{"compound": "nitrogen incorporated in place of oxygen in an amorphous In-Zn-O network (In-to-Zn ratio of 5 to 1)", "system": "averaged over sites", "method": "DD-PBE0", "remark": "a learned potential made the glass; not checked against measurements, and a related check on crystals missed; a single hole may be bound too weakly", "(+/0) level's depth below the conduction band minimum [eV]": 0.37, "(0/-) level's depth below the conduction band minimum [eV]": 0.45, "(+/0) level relative to the valence band maximum [eV]": 2.14, "(0/-) level relative to the valence band maximum [eV]": 2.06}
{"compound": "Cl on O's site in amorphous In-Ga-Zn oxide (In:Ga:Zn = 1:4:1)", "system": "at an O site originally bonded to Ga at 1.83 Å, Ga at 1.87 Å, In at 2.25 Å", "method": "DD-PBE0", "remark": "a learned potential made the glass; not checked against measurements; one site in one model", "(+/-) level's depth below the conduction band minimum [eV]": -0.09}
{"compound": "interstitial O in amorphous In-Ga oxide (In:Ga = 3:1)", "system": "at a site where it rests at charge 0 as a peroxide ion, with O bonded to Ga at 1.90 Å, In at 2.24 Å, In at 2.45 Å, and O bonded to In at 2.18 Å, In at 2.28 Å", "method": "hybrid DFT (HSE06)", "remark": "a learned potential made the glass; not checked against measurements, and a related check on crystals missed; a single hole may be bound too weakly; one site in one model", "(0/-) level's depth below the conduction band minimum [eV]": -0.07, "(-/2-) level's depth below the conduction band minimum [eV]": 1.16, "(0/-) level relative to the valence band maximum [eV]": 2.33, "(-/2-) level relative to the valence band maximum [eV]": 1.10}
{"compound": "an interstitial O2 molecule in amorphous InGaZnO4 of low density (4.75 g/cm³)", "system": "at a site beside a void where it rests at charge 0 as a triplet O2 molecule, with O bonded to no metal, and O bonded to no metal", "method": "DD-PBE0", "remark": "a learned potential made the glass; not checked against measurements, and a related check on crystals missed; one site in one model", "(0/2-) level's depth below the conduction band minimum [eV]": 0.52, "(0/-) level's depth below the conduction band minimum [eV]": 0.63, "(-/2-) level's depth below the conduction band minimum [eV]": 0.41}
{"compound": "N occupying the oxygen site in amorphous 2:1:1 In-Ga-Zn oxide", "system": "where the host O atom was bonded to Ga at 1.86 and 1.88 Å, to Zn at 2.10 Å and to In at 2.14 Å", "method": "HSE06 (relaxed in HSE06)", "remark": "a learned potential made the glass; not checked against measurements, and a related check on crystals missed; one site in one model", "(+/0) level's depth below the conduction band minimum [eV]": 0.49, "(0/-) level's depth below the conduction band minimum [eV]": 1.44, "(+/-) level relative to the valence band maximum [eV]": 1.37, "(+/0) level relative to the valence band maximum [eV]": 1.84, "(0/-) level relative to the valence band maximum [eV]": 0.89}
{"compound": "nitrogen incorporated in place of oxygen in an amorphous In-Zn-O network (In-to-Zn ratio of 1 to 1)", "system": "O site, originally CN = 4 with r(O–In) = 2.08, 2.09, 2.26, 2.33 Å", "method": "hybrid DFT (HSE06)", "remark": "a learned potential made the glass; not checked against measurements, and a related check on crystals missed; a single hole may be bound too weakly; one site in one model; includes a lasting rearrangement of the glass", "(0/-) level's depth below the conduction band minimum [eV]": 0.67, "(0/-) level relative to the valence band maximum [eV]": 1.27}
{"compound": "nitrogen substituting for oxygen in amorphous In2O3", "system": "O site, originally CN = 4 with r(O–In) = 2.10, 2.18, 2.21, 2.22 Å", "method": "DD-PBE0", "remark": "a learned potential made the glass; not checked against measurements, and a related check on crystals missed; one site in one model", "(+/-) level's depth below the conduction band minimum [eV]": 0.37, "(+/-) level relative to the valence band maximum [eV]": 2.17}
{"compound": "O_i defect in amorphous In-Ga-Zn oxide, cation ratio In:Ga:Zn = 2:1:2", "system": "site where the defect of charge 0 relaxes into a peroxide species, one O with Ga and In neighbors at 1.98 and 2.24 Å, its partner with Zn neighbors at 1.95 and 1.99 Å", "method": "hybrid DFT (HSE06)", "remark": "a learned potential made the glass; not checked against measurements, and a related check on crystals missed; the RPA puts such levels lower in energy; one site in one model", "(0/2-) level's depth below the conduction band minimum [eV]": 0.84}
{"compound": "nitrogen incorporated in place of oxygen in an amorphous In-Zn-O network (In-to-Zn ratio of 1 to 2)", "system": "O site originally coordinated by Zn (1.96 Å) and three In (2.22, 2.23 and 2.26 Å)", "method": "DFT (r2SCAN)", "remark": "a learned potential made the glass; not checked against measurements, and a related check on crystals missed; the RPA puts such levels lower in energy; one site in one model", "(+/-) level's depth below the conduction band minimum [eV]": 0.68}
{"compound": "interstitial O in amorphous In-Ga-Zn oxide (In:Ga:Zn = 2:1:3)", "system": "at a site where it rests at charge 0 as a peroxide ion, with O bonded to In at 2.16 Å, In at 2.25 Å, In at 2.29 Å, and O bonded to Zn at 2.07 Å, Zn at 2.10 Å", "method": "HISS", "remark": "a learned potential made the glass; not checked against measurements, and a related check on crystals missed; a single hole may be bound too weakly; one site in one model; includes a lasting rearrangement of the glass; a lower form of another sort isn't counted", "(-/2-) level's depth below the conduction band minimum [eV]": 1.62, "(-/2-) level relative to the valence band maximum [eV]": 1.53}
{"compound": "N occupying the oxygen site in amorphous 1:2:1 In-Ga-Zn oxide", "system": "at the position of a host O atom formerly bound to Ga (1.82 Å), Ga (1.85 Å) and Ga (2.09 Å)", "method": "DD-PBE0", "remark": "a learned potential made the glass; not checked against measurements, and a related check on crystals missed; one site in one model; includes a lasting rearrangement of the glass", "(+/-) level's depth below the conduction band minimum [eV]": 1.00, "(+/-) level relative to the valence band maximum [eV]": 2.63}
{"compound": "nitrogen substituting for oxygen in amorphous Ga2O3", "system": "at the position of a host O atom formerly bound to Ga (1.82 Å), Ga (1.91 Å) and Ga (1.95 Å)", "method": "HSE06 (relaxed in HSE06)", "remark": "a learned potential made the glass; not checked against measurements, and a related check on crystals missed; one site in one model", "(+/0) level's depth below the conduction band minimum [eV]": 1.61, "(0/-) level's depth below the conduction band minimum [eV]": 1.23, "(+/-) level relative to the valence band maximum [eV]": 2.29, "(+/0) level relative to the valence band maximum [eV]": 2.10, "(0/-) level relative to the valence band maximum [eV]": 2.48}
{"compound": "chlorine incorporated in place of oxygen in an amorphous Ga-Zn-O network (Ga-to-Zn ratio of 1 to 2)", "system": "O site originally coordinated by Ga (1.85 Å) and three Zn (1.97, 2.02 and 2.12 Å)", "method": "HISS", "remark": "a learned potential made the glass; not checked against measurements; one site in one model; the ion has left its site, so it's more like an interstitial near a neutral vacancy", "(+/-) level's depth below the conduction band minimum [eV]": 0.22}
{"compound": "fluorine incorporated in place of oxygen in an amorphous Ga-Zn-O network (Ga-to-Zn ratio of 1 to 1)", "system": "O site originally coordinated by Ga (1.83 Å) and three Zn (1.97, 2.07 and 2.31 Å)", "method": "DD-PBE0", "remark": "a learned potential made the glass; not checked against measurements; one site in one model", "(+/-) level's depth below the conduction band minimum [eV]": 0.13}
{"compound": "self-trapped hole center in the peroxide configuration (q = +2) in amorphous In-Ga-Zn oxide (1:3:2 cation ratio)", "system": "in the few-Å vicinity of a VBM O atom, initially threefold coordinated (Ga 1.82 Å, Zn 1.91 Å, Zn 2.07 Å)", "method": "HISS", "remark": "a learned potential made the glass; not checked against measurements, and a related check on crystals missed; one site in one model", "(2+/0) level's depth below the conduction band minimum [eV]": 2.53, "(2+/0) level relative to the valence band maximum [eV]": 1.31}
{"compound": "an interstitial O2 molecule in amorphous In-Ga-Zn oxide (In:Ga:Zn = 2:3:1)", "system": "at a site beside a void where it rests at charge 0 as a triplet O2 molecule, with O bonded to no metal, and O bonded to no metal", "method": "HSE06 (relaxed in HSE06)", "remark": "a learned potential made the glass; not checked against measurements, and a related check on crystals missed; one site in one model; includes a lasting rearrangement of the glass", "(0/-) level's depth below the conduction band minimum [eV]": 0.70, "(-/2-) level's depth below the conduction band minimum [eV]": 0.67}